Calculated properties

When a free-standing (011) slab of monoclinic (P21/c) Hf0.5Zr0.5O2 with 8 cation layers (Hf and Zr in alternate planes, with 3 × (O added as a peroxide) on each face per 38 Å² cell) is calculated with PBEsol on r2SCAN+rVV10 geometries (remark: not checked against measurements), the specific surface energy (mean of both faces, relative to the crystal and free O2 at 0 K) is 2.05 J/m2, the energy with respect to the bulk monoclinic (P21/c) phase and isolated O2 at 0 K is 600.8 meV per cation, the energy to add oxygen from O2 to the adsorbate-free film as peroxide, per added atom (negative if downhill) is 0.383 eV and the absolute difference in E_vac between the top and bottom surfaces is 0.76 eV.